First-principles data

aqueous cleavage of the Ge-O bond of GeH2(GeH3)-OH (a cluster model of germanium) by H2O2 (keeping its O-O bond), 3 extra explicit H2O, [etchant] = 1 M, associative pathway; LC-ωPBE-D3(BJ)/SMD//B3LYP-D4 (remark: this method missed its lab check); free energy of the pre-reaction complex with respect to the isolated reactants at 25 °C: 21.2 kJ mol⁻¹; Gibbs free energy of the intermediate (adduct) relative to the separated reactants at 25 °C: 97.9 kJ mol⁻¹; ΔG of the product complex vs. separated reactants (25 °C): 24.0 kJ mol⁻¹
Si–Si bond breaking by HCl attack on Si(SiH3)F2-SiH3 in water (cluster model for Si), 3 additional explicit water molecules, 1 M preassociated etchant, associative pathway; ωB97M-V/SMD//B3LYP-D4 (remark: this method missed its lab check); free energy of the pre-reaction complex with respect to the isolated reactants at 25 °C: 11.8 kJ mol⁻¹; Gibbs free energy of the intermediate (adduct) relative to the separated reactants at 25 °C: 21.7 kJ mol⁻¹; ΔG(TS2) vs. separated reactants (Si–Si cleavage, 2 H transfers, 25 °C): 112.8 kJ mol⁻¹; ΔG of the product complex vs. separated reactants (25 °C): -75.6 kJ mol⁻¹